formula; space group; system; theory; remark; result
orthorhombic Ru7Nb3O20; Cmm2; -; DFT (r2SCAN); -; volume per atom 10.9 Å³/atom
monoclinic Rb12Zn17GeS24; C2; Li(Zn) defect; r2SCAN, against HSE06's band edges; -; "acceptor transition level relative to the valence band maximum 1.30 eV; trap depth of the deepest defect level, relative to the nearest band edge 1.30 eV"
orthorhombic ordered ScTe0.75Se0.25; Cmmm; (201)-oriented surface; DFT (r2SCAN); -; vacuum work function 3.05 eV
tetragonal Li5NiCu2Sn3; I-4m2; (103)-oriented surface; RPBE; on the second side of (103), nearest to Ni; activation barrier Ea for dissociating gaseous H2 on the surface, calculated with the RPBE functional 0.16 eV
monoclinic LiBaSrMg2AlN4; P2_1/m; -; DD-RSH-CAM with spin-orbit coupling; -; calculated Eg^dir − Eg (DD-RSH-CAM) 0.19 eV
hexagonal Fr2Si4O9; P6_3/m; -; HSEsol; -; "calculated direct band gap 6.88 eV; crystal density 5.85 g/cm^3; energy relative to competing phases 26 meV per atom"
tetragonal AgCuZnSiS4; I-4; -; the study of doping limits (r2SCAN, against HSE06's band edges); -; "p-type pinning energy relative to the VBM 0.42 eV; E_CBM − E_pin for n-type doping 1.32 eV; minimum of the electron and hole doping limits 0.42 eV"
cubic Rh2FeGa; Fm-3m; -; DFT (r2SCAN); -; net spin moment 1.12 Bohr magnetons per atom
AgMgBeAlTe4; I-4; -; HSE06 with spin-orbit coupling where it matters, averaged at 300 K, over all directions; -; average effective mass of holes with the HSE06 hybrid functional 0.62 m_e
orthorhombic ordered K0.5Na2.5As; Immm; (010)-oriented surface; r2SCAN+rVV10; -; ionization potential (IP) 2.65 eV
orthorhombic Sr2PtO3; Imm2; -; r2SCAN+rVV10; -; net spin moment 0.00 Bohr magnetons per atom
Rb2K4Mg3Si3Te6Se6; P-421m; -; r2SCAN+rVV10; -; B0 24 GPa
NdMo6Sb2Te6; R-3; -; DFT (r2SCAN); -; "shear elastic modulus 33 GPa; Young's modulus 84 GPa"
orthorhombic BaY2Te4; Pnma; -; hybrid DFT (HSE06); -; calculated direct band gap 1.41 eV
YPd3Be2; P6/mmm; -; DFT (r2SCAN); -; "shear elastic modulus 73 GPa; Young's modulus 187 GPa"
Fe2SiB2; P4/mbm; -; DFT (r2SCAN); -; volume per atom 8.5 Å³/atom
Bi2Mg3O6; C2/m; -; hybrid DFT (HSE06); -; calculated direct band gap 3.80 eV
K2CuAlF6; I4/mmm; -; r2SCAN+rVV10; -; net spin moment 0.00 Bohr magnetons per atom
monoclinic CoNi3Si4; Pm; -; DFT (r2SCAN); -; "shear elastic modulus 92 GPa; Young's modulus 237 GPa"
RhBiSb; P21/c; (100) surface; r2SCAN+rVV10; -; surface formation energy 0.99 J/m^2
Hf6Ni16Ge7; Fm-3m; (110) surface, no spin; DFT (r2SCAN); -; surface formation energy 2.05 J/m^2
Mn3FeCo4Sb2; I4/mmm; -; DFT (r2SCAN); the magnetic order is undecided; net spin moment 0.00 Bohr magnetons per atom
triclinic NaGdZn6Ni12O32; P1; -; r2SCAN+U; the magnetic order is undecided; "largest atomic magnetic moment 6.80 μB; saturation magnetisation μ_0M_s 0.16 T; ferromagnetic stabilization energy relative to the lowest competing magnetic order 0.0 meV per magnetic atom"
ZrNi4Sb2; P42/mnm; interstitial C; DFT (LDA); -; "interstitial carbon binding energy -1.68 eV; partial atomic volume of a single added C atom 9.0 Å^3; difference in total cell magnetic moment (with minus without one interstitial C atom) 0.00 μB"